Calculated properties

We ran transition-state theory on r²SCAN+rVV10 (no better than guessing on published processes) on the initial uptake of bis(cyclopentadienyl)dimethylhafnium with no inhibitor on model Cu native oxide (Cu2O(100), [μ-OH] = 5.6 nm⁻²) vs. a-SiO2 ([OH] = 4.1 nm⁻²) (under 10 Pa of precursor) (remark: this method missed its lab check on sticking probabilities; first steps on ideal surfaces, not a film's selectivity; one patch of a glass that a learned potential made; the slab has a lower form; this approach missed its lab check on selectivity) and found that its log₁₀ of the uptake-rate ratio of oxidized Cu to SiO2 at 150 °C is -0.1, its log₁₀ of the uptake-rate ratio of oxidized Cu to SiO2 at 250 °C is -0.8 and its log₁₀ of the uptake-rate ratio of oxidized Cu to SiO2 at 350 °C is -1.3.